According to ωB97M-V/SMD//B3LYP-D4, the second intermediate in the aqueous cleavage of the Sn-O bond of Sn(CH3)(OH)2-OSn(OH)2CH3 (a cluster model of a tin-oxo resist) by HF (3 further explicit waters, etchant at 1 mol/L, a path on which the metal first binds the new group; at this point: with the bond whole and a new group other than water on the metal) has a Sn(central)–O(leaving) Wiberg index of 0.35, an intrinsic atomic orbital (IAO) charge on the Sn center of 1.90 e, an IAO charge q(O) of the leaving atom of -0.87 e and a Wiberg bond index of the newly formed Sn–F bond of 0.43.
At the ωB97M-V/SMD//B3LYP-D4 level, the TS1 structure for attack of HF on Sn(OH)$_{3}$-OSn(OH)$_{3}$ (a molecular model of SnO$_{2}$) leading to Sn–O cleavage in water (4 further explicit waters, etchant at 1 mol/L, a path on which the metal first binds the new group; at this point: Sn-F forms and H transfer) shows a Sn(central)–O(leaving) Wiberg index of 0.39, an intrinsic atomic orbital (IAO) charge on the Sn center of 1.98 e and an IAO charge q(O) of the leaving atom of -0.85 e.